{"formula": "the reaction SiCl4* → SiCl3* + Cl* on Si-terminated TaSi2(10-12) precovered with 15.7 F per nm²", "case": "1.53 nm² cell", "xc": "rev-vdW-DF2", "remark": "the layer has a lower arrangement that the search missed; the barrier may be far too high, as the path may not begin at the reactant's lowest pose; the surface itself rearranges; counts from the reactant's rearranged layer; the top may be too high, as its layer is in a higher form than the reactant's; the search may have missed a lower arrangement of the layer; may include a further rebuilding of the surface", "Si-Cl bond length in the transition state (breaking bond) [angstrom]": 2.21, "imaginary frequency of the transition state (magnitude, rigid slab) [cm-1]": 81, "net adsorbate charge at the transition state from Bader analysis [e]": -0.13, "ZPE(TS) − ZPE(reactant state) [eV]": -0.02}
{"formula": "the reaction SiH2Cl2* → SiH2Cl* + Cl* on Ni/Si-terminated NiSi(111) precovered with 1.7 CH2CHCH2 per nm²", "case": "1.16 nm² cell", "xc": "rev-vdW-DF2", "remark": "the saddle is mainly another motion than the bond's breaking", "Si-Cl bond length in the transition state (breaking bond) [angstrom]": 2.08, "imaginary frequency of the transition state (magnitude, rigid slab) [cm-1]": 33, "net adsorbate charge at the transition state from Bader analysis [e]": -0.10, "ZPE(TS) − ZPE(reactant state) [eV]": -0.01}